Within r2SCAN+U+rVV10, Cu$_{3}$Zn(OH)$_{6}$Cl$_{2}$ [P$\bar{3}$m1] is found to have a theoretical band gap of 2.10 eV.
Within DFT-r2SCAN, GaAl2As3 [Cc] is found to have an effective hole mass m$_{h}$ along the reciprocal axis a* of 0.47 m0, a hole effective mass along [010] of 0.48 m0 and a c-axis hole effective mass of 0.48 m0.
Na$_{3}$IBr$_{2}$ [Immm] was studied in r2SCAN+rVV10, where its Bader volume averaged over Na sites equals 9.8 Å³, its Bader volume averaged over I sites equals 51.8 Å³ and its Bader volume averaged over Br sites equals 43.6 Å³.
Rh$_{4}$IrCu [C2/m] was studied in DFT-r2SCAN, where its cell volume per atom equals 13.5 Å³ per atom.
AuIn$_{8}$Sn$_{2}$ [C2/m] was studied in DFT-r2SCAN, where its per-atom electron population of the occupied Au(5d) states equals 9.6, its centre of gravity of the occupied Au 5d states with respect to the Fermi energy equals -4.95 eV, its per-atom electron population of the occupied In(5s) states equals 1.3, its centre of gravity of the occupied In 5s states with respect to the Fermi energy equals -4.71 eV, its per-atom electron population of the occupied In(5p) states equals 1.7 and its centre of gravity of the occupied In 5p states with respect to the Fermi energy equals -3.64 eV.
ScPdZn$_{3}$ [Pm$\bar{3}$m] was studied in DFT-r2SCAN, where its theoretical band gap equals 0.00 eV.
MgTa2Ir2 [P4/mbm] was studied in DFT-r2SCAN, where its colour parameter L* equals 77, its colour parameter a* equals 1, its CIELAB yellow-blue coordinate b* equals 0.00 and its chroma C* equals 1.
BaCoNiP$_{2}$ [I$\bar{4}$m2] was studied in DFT-r2SCAN, where its magnitude of C$_{Q}$(Co) equals 34.7 MHz, its position of the highest-frequency peak in the cobalt NQR spectrum equals 7.43 MHz, its V$_{zz}$ at the Ni nucleus equals -0.29 ×10²¹ V/m², its EFG asymmetry parameter η at the Ni site equals 0.31, its magnitude of C$_{Q}$(Ni) equals 1.12 MHz and its position of the highest-frequency peak in the nickel NQR spectrum equals 0.571 MHz.
Within DFT-r2SCAN, Fr$_{3}$PdH$_{5}$ [P4/mbm] is found to have a bulk modulus K of 13 GPa.
Fr$_{2}$Ag$_{2}$HfSe$_{4}$ [C222] was studied in r2SCAN+rVV10, where its effective electron mass in the b direction equals 0.27 m0, its electron effective mass m$_{e}$* along the a direction equals 0.30 m0 and its electron effective mass along c equals 0.37 m0.
Sr$_{2}$MgAg$_{3}$Sb$_{4}$ [P$\bar{4}$m2] was studied in r2SCAN+rVV10 (remark: metallic, and in good metals electrons carry most of the heat), where its B/G equals 2.70, its speed of sound (longitudinal) equals 3.65 km/s, its transverse speed of sound equals 1.82 km/s, its v$_{m}$ equals 2.04 km/s, its Debye characteristic temperature equals 204 K and its lower limit of lattice thermal conductivity equals 0.46 W/m-K.
Within r2SCAN shifted to the HSE06 gap, Ca$_{3}$Rh(CN)$_{3}$ [P6$_{3}$/m] is found to have a n$_{o}$(589 nm) of 3.81 and a refractive index at 589 nm for light polarized along c of 2.34.